Computed values

SiO2/Si3N4, added Al atom (bonded to 4 N at 1.77 to 2.05 Å; 1.4 Å into the amorphous Si3N4 from the interface) at a Si dangling bond (backed by three N) with Al in place of the Si (charge +2; 1.4 Å into the amorphous Si3N4 from the interface) in a stack / PBEsol ΔSCF on HSE06 geometries (remark: atoms' shifts narrowly missed their lab check; one small model of the interface; atoms move off their sites) / XPS binding energy of Al 2p from the valence-band edge of amorphous Si3N4, with single-line calibration to experiment: 75.72 eV